Computed values

DFT-r2SCAN run on triclinic Ga19B5N24 in P1, treated as non-magnetic finished: mean atomic volume = 10.6 Å3/atom
r²SCAN+rVV10 run on orthorhombic BaSb2Te4 in Cmcm finished: mean atomic volume = 35.4 Å3/atom
DFT-r2SCAN run on hexagonal Ta12Nb12In7C12 in P-6m2 finished: mean atomic volume = 15.1 Å3/atom
DFT-r2SCAN run on orthorhombic Zr2ON2 in Fddd finished: mean atomic volume = 14.0 Å3/atom
DFT-r2SCAN run on monoclinic Cs3Ti10O10N5 in C2/m finished: mean atomic volume = 13.2 Å3/atom
r²SCAN+rVV10 run on tetragonal AuZn4 in I4/m finished: mean atomic volume = 14.4 Å3/atom
r²SCAN+rVV10 run on Cd3TeSe2 in P3m1 finished: mean atomic volume = 30.4 Å3/atom
DFT-r2SCAN run on orthorhombic ZrReN3 in Cmcm finished: mean atomic volume = 10.5 Å3/atom